Simulation summary

According to DFT (PBEsol), a bismuth-on-indium substitution (Bi_{In}) in zinc-blende indium phosphide [No. 216] (neutral charge state) (remark: from a small supercell, whose images affect the defect strongly) has a Bi self-force constant (same in all directions) of 8.5 eV/Å².